Simulation summary

- Y$_5$Ge$_3$ in Fmmm, neutral Ge vacancy (9-fold site), 32-atom cell, Y-rich: HSE (remark: doubtful: it includes the strain energy of another functional's geometry) formation energy 0.88 eV
- RhPd$_2$Cu$_5$ in I4/mmm, neutral Pd vacancy, 32-atom cell, from the pure elements: optB88-vdW (remark: doubtful: it includes the strain energy of another functional's geometry) formation energy 0.95 eV
- Rb$_4$PbBr$_6$ in R$\bar{3}$c, neutral Rb vacancy (6-fold site), 44-atom cell, from the pure elements: GGA-PBEsol formation energy 3.97 eV
- Ni$_6$In$_2$C in Fm$\bar{3}$m, neutral In vacancy, 36-atom cell, from the pure elements: TM (remark: doubtful: it includes the strain energy of another functional's geometry) formation energy 2.74 eV
- Ba$_3$Sc$_2$BiO$_9$ in P$\bar{3}$m1, neutral Ba vacancy (site 2 of 2), 30-atom cell, from the pure elements: PET-OMAD-S (machine-learned potential) formation energy 9.58 eV
- PtAu$_7$ in Fm$\bar{3}$m, neutral Au interstitial, 32-atom cell, Pt-rich: HSE (remark: doubtful: it includes the strain energy of another functional's geometry) formation energy 4.24 eV
- ordered In$_{0.6}$Al$_{0.4}$N in R$\bar{3}$m, neutral N vacancy (site 3 of 3), 40-atom cell, from the pure elements: HSE (remark: doubtful: it includes the strain energy of another functional's geometry) formation energy 3.05 eV
- Sr$_2$Rh$_4$Sn$_3$Bi in P$\bar{4}$m2, neutral Rh vacancy (site 1 of 3), 30-atom cell, from the pure elements: PET-MAD-S 1.6 (machine-learned potential) formation energy 0.66 eV
- Pd2InO4 in I41/a, neutral Pd vacancy, 28-atom cell, from the pure elements: r²SCAN+SOC (remark: doubtful: it includes the strain energy of another functional's geometry) formation energy 4.46 eV
- MoSn$_3$S$_4$Te$_4$ in Cm, neutral Mo interstitial, 24-atom cell, from the pure elements: r²SCAN+SOC (remark: doubtful: it includes the strain energy of another functional's geometry) formation energy -0.22 eV
- ordered Sc$_{0.5}$In$_{0.375}$Al$_{0.125}$N in Pm, neutral Al-on-In antisite defect (site 1 of 3), 32-atom cell, from the pure elements: optPBE-vdW (remark: doubtful: it includes the strain energy of another functional's geometry) formation energy -2.87 eV
- Sr$_2$Pt$_4$Si$_3$ in C2, neutral Pt-on-Si antisite defect (5-fold site), 36-atom cell, from the pure elements: r²SCAN formation energy 0.70 eV